gaseous Zn(iPr)2, name: diisopropylzinc by ωB97M-V//ωB97X-D3(BJ) → C 2p share of the orbital emptied by vertical ionization 74 %, H 1s share of the orbital emptied by vertical ionization 16 %, C 2s share of the orbital emptied by vertical ionization 5 %, share of the orbital emptied by vertical ionization that lies outside the free atoms' occupied shells 4 %, root-mean-square radius of the orbital emptied by vertical ionization 2.4 Å